crystal  space group  system  method  remark  result
rutile tin dioxide  P4_2/mnm  Sb hopping between interstitial positions, 5+ charge state  DFT (r2SCAN)  In r2SCAN a form with the displaced host atom further from the guest, or the host further rearranged, lies up to 0.4 eV below the lowest compact form  migration barrier along [0 0 1] 1.76 eV; three-dimensional diffusion barrier (upper limit) 1.91 eV
wurtzite zinc selenide  P6_3mc  substitutional Co impurity at the Zn site (Co(Zn))  hybrid DFT (HSE06)  -  transition level ε(0/1-) measured from the VBM 2.45 eV; transition level ε(0/1-) measured down from the CBM 0.00 eV
CuSbS3  R-3  Mg on Cu's site, in the growth that favours it most  r2SCAN+rVV10 with HSE06 band edges  -  formation energy at the VBM for charge state +1 -0.23 eV; formation energy at the VBM for charge state 0 0.63 eV
hexagonal YRu2  P6_3/mmc  neutral vacant Y site (Va(Y)), Y-rich conditions  DFT (r2SCAN)  -  E_form 3.5 eV
trigonal yttrium fluoride (YF3)  P-3c1  Y self-interstitial (Y(i)), at the allowed chemical potentials that minimize its formation energy  r2SCAN with HSE06 band edges  -  formation energy at the VBM for charge state +3 -16.55 eV; formation energy at the VBM for charge state +2 -9.62 eV; formation energy at the VBM for charge state +1 -2.33 eV; formation energy at the VBM for charge state 0 5.92 eV; formation energy at the VBM for charge state -1 14.39 eV
monoclinic Ba2CaUO6  P2_1/c  (10-1) slab, O termination above O, from the bulk band edges  hybrid DFT (HSE06)  -  ionization potential (IP) 6.6 eV
wurtzite gallium nitride  -  Sn–Fe complex (Sn(Ga)–Fe(Ga))  hybrid DFT (HSE06)  shallow levels aren't counted  most positive stable net charge 1 e; lowest stable q 0 e
orthorhombic Ba3GeO  Pnma  Ba vacancy migration, ion charge: 2, path: the easiest  r2SCAN+rVV10 on a learned potential's paths  -  migration energy 0.46 eV